We ran PBEsol+DMFT on Mn3Fe2Co2 (space group Fmmm) and found that its largest long-lived d-shell local moment in the paramagnetic state is 3.344 Bohr magnetons and its largest equal-time local magnetic moment of any d shell is 3.556 Bohr magnetons.
When Fe2BC (space group P-6m2) is calculated with PBEsol+DMFT, the largest long-lived d-shell local moment in the paramagnetic state is 0.275 Bohr magnetons, the largest equal-time local magnetic moment of any d shell is 1.726 Bohr magnetons and the quasiparticle mass enhancement is 1.401.
When MnWB (space group P4/mbm) is calculated with PBEsol+DMFT, the largest long-lived d-shell local moment in the paramagnetic state is 0.649 Bohr magnetons, the largest equal-time local magnetic moment of any d shell is 2.047 Bohr magnetons and the quasiparticle mass enhancement is 1.546.
We ran PBEsol+DMFT on KFeP (space group P4/nmm) (under an applied pressure of 1.5 GPa) and found that its largest long-lived d-shell local moment in the paramagnetic state is 0.267 Bohr magnetons, its largest equal-time local magnetic moment of any d shell is 1.723 Bohr magnetons and its quasiparticle mass enhancement is 1.372.
When Co2Ag3Cu3 (space group Amm2) (+1.5% shear deformation between [010] and [001]) is calculated with PBEsol+DMFT, the largest long-lived d-shell local moment in the paramagnetic state is 1.311 Bohr magnetons, the largest equal-time local magnetic moment of any d shell is 1.715 Bohr magnetons and the quasiparticle mass enhancement is 3.679.
When Mo2TaVSe8 (space group Pmm2) is calculated with PBEsol+DMFT, the largest long-lived d-shell local moment in the paramagnetic state is 0.425 Bohr magnetons, the largest equal-time local magnetic moment of any d shell is 1.860 Bohr magnetons and the quasiparticle mass enhancement is 1.224.
When TiFeCoGe (space group F-43m) (at the lattice parameters of CrFeCoGe) is calculated with PBEsol+DMFT, the largest long-lived d-shell local moment in the paramagnetic state is 0.550 Bohr magnetons, the largest equal-time local magnetic moment of any d shell is 1.704 Bohr magnetons and the quasiparticle mass enhancement is 1.794.
When Ta2FeIr3 (space group Cmmm) is calculated with PBEsol+DMFT, the largest long-lived d-shell local moment in the paramagnetic state is 0.385 Bohr magnetons, the largest equal-time local magnetic moment of any d shell is 1.818 Bohr magnetons and the quasiparticle mass enhancement is 1.267.
When Ti3TaC3 (space group Cmcm) (-1.6% biaxial strain in the (010) plane) is calculated with PBEsol+DMFT, the largest long-lived d-shell local moment in the paramagnetic state is 0.067 Bohr magnetons, the largest equal-time local magnetic moment of any d shell is 1.524 Bohr magnetons and the quasiparticle mass enhancement is 1.049.
We ran PBEsol+DMFT on Ta6MoCo5 (space group Immm) (remark: not the ground state) and found that its largest long-lived d-shell local moment in the paramagnetic state is 0.904 Bohr magnetons, its largest equal-time local magnetic moment of any d shell is 1.653 Bohr magnetons and its quasiparticle mass enhancement is 2.230.
We ran PBEsol+DMFT on CsMnCl3 (space group Pm-3m) (ε_biax = +1.5% in the (001) plane) and found that its largest long-lived d-shell local moment in the paramagnetic state is 4.851 Bohr magnetons and its largest equal-time local magnetic moment of any d shell is 4.866 Bohr magnetons.
We ran PBEsol+DMFT on 1T-VTe2 (+1% strain along [0001], no Poisson relaxation) and found that its largest long-lived d-shell local moment in the paramagnetic state is 0.953 Bohr magnetons, its largest equal-time local magnetic moment of any d shell is 2.124 Bohr magnetons and its quasiparticle mass enhancement is 1.908.
When Rh2Ni12CuAg (space group Cmmm) is calculated with PBEsol+DMFT, the largest long-lived d-shell local moment in the paramagnetic state is 0.347 Bohr magnetons, the largest equal-time local magnetic moment of any d shell is 1.218 Bohr magnetons and the quasiparticle mass enhancement is 2.126.
When Ti6W5Al (space group Immm) (+3% strain along [100], no Poisson relaxation) is calculated with PBEsol+DMFT, the largest long-lived d-shell local moment in the paramagnetic state is 0.122 Bohr magnetons, the largest equal-time local magnetic moment of any d shell is 1.599 Bohr magnetons and the quasiparticle mass enhancement is 1.070.
We ran PBEsol+DMFT on V2TiReS8 (space group Amm2) and found that its largest long-lived d-shell local moment in the paramagnetic state is 0.264 Bohr magnetons, its largest equal-time local magnetic moment of any d shell is 1.783 Bohr magnetons and its quasiparticle mass enhancement is 1.158.
When Ba3MgFe2O9 (space group P-3m1) is calculated with PBEsol+DMFT, the largest long-lived d-shell local moment in the paramagnetic state is 2.890 Bohr magnetons and the largest equal-time local magnetic moment of any d shell is 3.156 Bohr magnetons.
When MoSn3S5Se3 (space group Cm) is calculated with PBEsol+DMFT, the largest long-lived d-shell local moment in the paramagnetic state is 1.085 Bohr magnetons, the largest equal-time local magnetic moment of any d shell is 2.034 Bohr magnetons and the quasiparticle mass enhancement is 1.643.
We ran PBEsol+DMFT on MnPd2Li (space group Fm-3m) and found that its largest long-lived d-shell local moment in the paramagnetic state is 4.014 Bohr magnetons and its largest equal-time local magnetic moment of any d shell is 4.093 Bohr magnetons.
We ran PBEsol+DMFT on FeCo7 (space group Fm-3m) and found that its largest long-lived d-shell local moment in the paramagnetic state is 1.704 Bohr magnetons, its largest equal-time local magnetic moment of any d shell is 2.322 Bohr magnetons and its quasiparticle mass enhancement is 2.281.
When MnFe2 (space group Cmcm) is calculated with PBEsol+DMFT, the largest long-lived d-shell local moment in the paramagnetic state is 0.300 Bohr magnetons, the largest equal-time local magnetic moment of any d shell is 2.057 Bohr magnetons and the quasiparticle mass enhancement is 1.498.
We ran PBEsol+DMFT on Zr3Ti3Ga2 (space group P-6m2) and found that its largest long-lived d-shell local moment in the paramagnetic state is 0.239 Bohr magnetons, its largest equal-time local magnetic moment of any d shell is 1.663 Bohr magnetons and its quasiparticle mass enhancement is 1.189.
We ran PBEsol+DMFT on Ni2Co3In3 (space group P-62m) (at the lattice parameters of Pd2Co3In3) and found that its largest long-lived d-shell local moment in the paramagnetic state is 1.407 Bohr magnetons, its largest equal-time local magnetic moment of any d shell is 1.778 Bohr magnetons and its quasiparticle mass enhancement is 4.903.
When TiFe4In (space group F-43m) (ε_biax = +1.6% in the (111) plane) is calculated with PBEsol+DMFT, the largest long-lived d-shell local moment in the paramagnetic state is 1.171 Bohr magnetons, the largest equal-time local magnetic moment of any d shell is 2.071 Bohr magnetons and the quasiparticle mass enhancement is 2.645.
We ran PBEsol+DMFT on Ru2BC (space group P-6m2) and found that its largest long-lived d-shell local moment in the paramagnetic state is 0.137 Bohr magnetons, its largest equal-time local magnetic moment of any d shell is 1.618 Bohr magnetons and its quasiparticle mass enhancement is 1.137.
We ran PBEsol+DMFT on CoCu15 (space group P-6m2) and found that its largest long-lived d-shell local moment in the paramagnetic state is 0.924 Bohr magnetons, its largest equal-time local magnetic moment of any d shell is 1.564 Bohr magnetons and its quasiparticle mass enhancement is 1.506.
We ran PBEsol+DMFT on Fe3Co3Pt2 (space group Fmmm) (ε_biax = -2.25% in the (010) plane) and found that its largest long-lived d-shell local moment in the paramagnetic state is 2.191 Bohr magnetons and its largest equal-time local magnetic moment of any d shell is 2.587 Bohr magnetons.
We ran PBEsol+DMFT on W2Ru7Co (space group P3m1) and found that its largest long-lived d-shell local moment in the paramagnetic state is 0.342 Bohr magnetons, its largest equal-time local magnetic moment of any d shell is 1.580 Bohr magnetons and its quasiparticle mass enhancement is 1.256.
When AgNi8In3 (space group R3m) (at the lattice parameters of AgCu8In3) is calculated with PBEsol+DMFT, the largest long-lived d-shell local moment in the paramagnetic state is 0.257 Bohr magnetons, the largest equal-time local magnetic moment of any d shell is 1.024 Bohr magnetons and the quasiparticle mass enhancement is 2.027.
We ran PBEsol+DMFT on TiNiAl3 (space group P3m1) (at the lattice parameters of TiAgAl3) and found that its largest long-lived d-shell local moment in the paramagnetic state is 0.346 Bohr magnetons, its largest equal-time local magnetic moment of any d shell is 1.705 Bohr magnetons and its quasiparticle mass enhancement is 1.263.
We ran PBEsol+DMFT on VReSe3Te (space group Pm) and found that its largest long-lived d-shell local moment in the paramagnetic state is 0.167 Bohr magnetons, its largest equal-time local magnetic moment of any d shell is 1.799 Bohr magnetons and its quasiparticle mass enhancement is 1.125.
We ran PBEsol+DMFT on Co3PtNi2 (space group P2/m) (+1.5% uniaxial deformation along [010]) and found that its largest long-lived d-shell local moment in the paramagnetic state is 1.141 Bohr magnetons, its largest equal-time local magnetic moment of any d shell is 1.726 Bohr magnetons and its quasiparticle mass enhancement is 2.544.
We ran PBEsol+DMFT on NiSe2 (space group Pa-3) and found that its largest long-lived d-shell local moment in the paramagnetic state is 0.185 Bohr magnetons, its largest equal-time local magnetic moment of any d shell is 1.074 Bohr magnetons and its quasiparticle mass enhancement is 1.318.